Calculations on a (100) slab of YAu3Ga2 [C2/m] (film 22.9 angstroms in thickness) with TM yield a work function of 4.46 eV.

With HSE06, we obtain for a (100) slab of ScPt2Si2 [P4/nmm] (film 11.6 angstroms in thickness) a work function of 4.44 eV.

As measured, Pt (Fm-3m) has a work function of 5.84 eV (single crystal, (110) face, field emission). Calculations on a (110) slab of Pt [I4/mmm] (film 11.9 angstroms in thickness) with r2SCAN+SOC yield a work function of 5.61 eV.

Calculations on a (110) slab of Au5In [P2/m] (film 5.7 angstroms in thickness) with HSE06 (remark: doubtful: the cells may differ in a second way, such as a distortion that only some of them made, so their differences needn't come from the stated change) yield a work function of 4.82 eV.

Calculations on a (11-20) slab of Zr2NbCN2 [P-3m1] (film 9.6 angstroms in thickness) with r2SCAN yield a work function of 2.86 eV.

Calculations on a (10-11) surface slab of MgZr2 (about 14 Å thick, with indium in place of the outermost magnesium) with TM yield a work function of 3.94 eV.

With PBEsol, we obtain for a (0001) slab of rhombohedral DyOF (film 12.6 angstroms in thickness) a work function of 4.54 eV.

Calculations on a (11-20) slab of MoPd3 [R-3m] (film 11.0 angstroms in thickness) with PBEsol yield a work function of 4.64 eV.

Calculations on a (11-20) slab of ZrTi2VN4 [R-3m] (film 7.5 angstroms in thickness) with vdW-DF-cx yield a work function of 2.81 eV.

With LDA, we obtain for a (010) slab of MnFe2Co3 [Cmmm] (film 8.0 angstroms in thickness) a work function of 4.98 eV.

Calculations on a sheet of BiTeSe4 [P2/m] (1 layer) with LDA yield a work function of 5.71 eV.

Calculations on a (110) film of NbAu2Ag (about 8 Å thick) with r2SCAN yield a work function of 4.46 eV.

With optB88-vdW, we obtain for the (001) surface of PtCu4 [I4/m] (3.7 Å film) a work function of 5.06 eV.

With r2SCAN+D3(BJ), we obtain for a (110) slab of Mg2ZrTi [P4mm] (film 8.4 angstroms in thickness) a work function of 3.54 eV.

Calculations on a Bi dopant on a S site (Bi_S) (site 1 of 5) in a sheet of TiSn4S5Se5 (substituted fraction x = 1/10) with PBEsol (remark: doubtful: it relaxed to a cell whose proportions differ from the given one's by over 8%) yield a work function of 4.98 eV.

With r2SCAN+SOC, we obtain for the (110) surface of NbPt2 [Immm] (6.8 Å film) a work function of 4.75 eV.

With MS-PBEl, we obtain for a (311) surface slab of YbAl3 (about 8 Å thick, with gallium in place of the outermost aluminum) a work function of 3.32 eV.

With r2SCAN, we obtain for a (110) slab of Y4ScS4 [I4/m] (film 11.9 angstroms in thickness) a work function of 2.63 eV.

Calculations on a (001) slab of Pd2Au2Al [I4/mmm] (film 9.0 angstroms in thickness) with LDA yield a work function of 4.98 eV.

With LDA, we obtain for a (311) slab of Cu3Au-type Pt3Sn (film 7.2 angstroms in thickness) a work function of 5.28 eV.

With r2SCAN, we obtain for the (100) surface of Mg2LaZn4 [I4/mmm] (3.5 Å film) a work function of 3.92 eV.

Calculations on a (110) slab of Ni7Zn3 [C2/m] (film 10.3 angstroms in thickness) with optB88-vdW yield a work function of 4.34 eV.

With PBEsol, we obtain for a (001) surface slab of LuSn2 (about 8 Å thick, with scandium in place of the outermost lutetium) a work function of 4.07 eV.

Calculations on a (100) slab of IrSn4 [P4/nbm] (film 12.7 angstroms in thickness) with HSEsol yield a work function of 4.33 eV.